Calculated properties

Task: estimate the HSE06@PBE result for a film, in (100) orientation, of PdPtS$_2$ (film thickness ca. 9 Å, Miller indices {101} in the underlying tetragonal lattice, Se substitution at the outermost S positions).
Answer: theoretical lowest direct band-gap energy E$_{dir}$ 0.969 eV